Compound	Space group	Method	Resistivity–mean free path product along the worst axis [×10⁻¹⁶ Ω m²]
ThCr2Si2-type SrPd2Sb2	-	DFT (r2SCAN)	18.3
Sr2Ni4InSn3	P-4m2, No. 115	DFT (r2SCAN)	24.0
Sr2Zn3Ge	Pmm2, No. 25	DFT (r2SCAN)	20.4
Ir3Te4Se2	C2/m, No. 12	DFT (r2SCAN)	167